crystal & space group & case & method & remark & result \\
\hline
vacuum-separated Hf₀.₅Zr₀.₅O₂ (001) slab containing 6 cation planes and constructed from the non-centrosymmetric orthorhombic structure (space group Pca2_1) & - & polar axis c, Hf and Zr in alternate planes, with 1 × (3 O replaced by 2 N) on each face per 26 Å² cell, faces named by its polarization as cut & r2SCAN+rVV10 & not checked against measurements; the film left that phase as it relaxed, and what it became depends on the search & difference in vacuum energy level, positively poled face minus negatively poled face 1.45 eV \\
excess oxygen atom in a-Ru₄₆W₂₈N₂₆ & - & averaged over cells, excluding ZPE & PBEsol on rescaled r2SCAN geometries & not checked against measurements; a site's energy may be too low, if the glass itself settled; a most stable site has a host atom moved to another place, and a lower one may have been missed; the glass itself settled at a site, which makes this unsure; a learned potential made the glass & ΔE_sol per atom from triplet O₂(g) at the lowest-energy site -2.29 eV \\
polar orthorhombic (Pca21) HfO2 with Y on 12.5% of the cation sites and compensating vacancies on 3.12% of the O sites & - & (001) film at -2% biaxial strain, one quasi-random Hf28Y4O62 cell, single domain, axis 1 the long one and 3 along the polarization as counted from fluorite & DFT-PBEsol & not checked against measurements & out-of-plane d33,f of a substrate-clamped film -0.66 pm/V \\
zinc-blende InP & F-43m & Se on P's site next to a vacancy of In, in its lowest form at each charge & DD-r2SCAN & the spin is unsure & Ω_rel at q = 0 -4.4 Å3; (dE_f/dε_∥)_min over orientations, (001) biaxial strain, tension positive, q = 0 1 meV/%; largest (most positive or least negative) strain derivative of the formation energy among defect orientations, (001) biaxial tension, q = 0 26 meV/%; strain derivative of the defect formation energy for uniaxial stress along [110] (tensile strain positive), charge state 0, minimum over defect orientations -16 meV/%; strain derivative of the defect formation energy for uniaxial stress along [110] (tensile strain positive), charge state 0, maximum over defect orientations 21 meV/% \\
amorphous In2O3 & - & H atom (of a hydroxyl; nearest O at 0.976 and 1.90 Å; its O has In at 2.19 Å (which has 6 O), In at 2.32 Å (6 O), In at 2.43 Å (7 O)) at interstitial H (charge +1; as a hydroxyl; nearest metals In at 2.4 Å, In at 2.7 Å, In at 2.7 Å, In at 2.8 Å and In at 2.8 Å) & DFT-r2SCAN & such values missed their lab check, which had only other elements; a learned potential made the glass & ²H C_Q 0.261 MHz; asymmetry parameter η of the electric field gradient tensor 0.03 \\
NiF₂(110) surface & - & reaction NiH* + F* + H2(g) → NiH2* + HF(g) at a top Ni atom (originally bonded to 5 F), simulation cell with a 1.20 nm² cross-section parallel to the surface & HSE06-D3(BJ)//r2SCAN+rVV10 & not checked against measurements & reaction energy of the ligand's uptake 1.10 eV \\
GaAlAs₂ (space group P-4m2) with 12.5% of the Al atoms replaced by Si (1.4×10²¹ cm⁻³) & - & periodically doped ordered alloy, neutral impurities, r2SCAN cell parameters from before doping, excluding SOC & TASK on r2SCAN geometries & not checked against measurements & electron Fermi energy (EF − Ec) from the unperturbed host band structure at the same carrier concentration 0.586 eV; DOS at the Fermi level in the rigid-band approximation (undoped host, same electron density) 6.9e+21 per eV per cm³ \\
polar orthorhombic HfO₂ & #29 & Ta atom occupying a Hf lattice site adjacent to H in an interstitial position, charge 0, C1 symmetry, local vibrational mode: the 2nd highest of 3 & PBEsol at r2SCAN's lattice & - & harmonic frequency ω 1245 cm-1 \\
monoclinic ZrO2 & P21/c & Ge on Zr's site next to Ge on Zr's site, charge -1, spin 1/2, about C1 symmetry, nucleus: O with 1 Ge at 1.87 Å and 2 Zr at 2.09 to 2.11 Å, 1.87 Å from the atom with the most spin & r2SCAN on HSE06 geometries & this charge is never the stable one & ¹⁷O nuclear quadrupole coupling e²Qq/h -2.92 MHz; Voronoi spin population of the atom 0.056 electrons \\
reaction Ir(hfac)(CO)2* + O* → Ir(hfac)(CO)* + CO2* on Ir(100) & - & hfac: hexafluoroacetylacetonate & rev-vdW-DF2 & this method puts whole depositions too far uphill; a bond is so stretched that an adsorbate may be little more than its pieces & ΔrE for separately adsorbed species 0.03 eV \\
amorphous Ta₂O₅ surface at a coverage of 4.7 OH per nm² & - & intact adsorbed MoO2Cl2, adsorbed at an areal density of 0.79/nm² & r2SCAN on r2SCAN+rVV10 geometries & one small patch, and a learned potential made the glass; the surface is metastable, as it has a lower form & adsorbate-induced VL shift vs. the surface before adsorption 1.14 eV \\
Rh & Fm-3m & C-N pair (interstitial C and interstitial N), 108-site supercell, 4.05 Å apart, sharing 1 host neighbour, C beside 6 Rh, N beside 6 Rh & PBEsol on rescaled r2SCAN geometries & not checked against measurements & binding energy of the complex (positive if association is favoured) -0.296 eV \\
dissociation of adsorbed cyclo[CH(CH₃)CH₂CH₂CH₂CH₂] into adsorbed cyclo[C(CH₃)CH₂CH₂CH₂CH₂] and adsorbed H on the Al-terminated D023 ZrAl₃(110) slab & - & - & rev-vdW-DF2 & - & breaking C-H bond distance at the TS 1.64 Å; imaginary frequency of the transition state (magnitude, rigid slab) 1098 cm-1; net adsorbate charge at the transition state from Bader analysis -0.93 e; ZPE difference between transition state and initial state -0.18 eV \\
reaction TiF4(g) + 3 SiH4(g) → TiSi2(s) + SiF4(g) + 6 H2(g) & - & - & ωB97M(2) with measured sublimation enthalpies and rev-vdW-DF2's formation energy of the solid & the same calculation in ωB97M-V missed its lab check & enthalpy change of the reaction at 298 K -2.28 eV \\
A-La₂O₃ & - & Ge atom occupying a La lattice site adjacent to a Ge atom occupying a La lattice site, charge 0, atom: Ge with 3 O at 1.91 to 2.07 Å, part of the defect & r2SCAN ΔSCF & such values missed their lab check & Ge 2p XPS chemical shift vs. Ge on the La site (q = +1) -1.27 eV; initial-state Ge 2p binding-energy shift with respect to the Ge_La defect with charge +1 -1.01 eV; final-state contribution to the Ge 2p core-level shift relative to Ge on the La site in charge state +1 -0.26 eV \\
ligand-exchange reaction TaBr₅ + Al(N(CH₃)₂)3 → Ta(N(CH₃)₂)Br₄ + Al(N(CH₃)₂)2Br in the gas phase & - & - & ωB97X-D3(BJ) & - & singlet TS entropy with respect to the isolated reactants (step 2 of 2, 298 K, 1 bar) -221.5 J/(mol K); zero-point energy contribution to the transition-state enthalpy relative to the separated reactants (singlet pathway, step 2 of 2) 10.0 kJ mol⁻¹ \\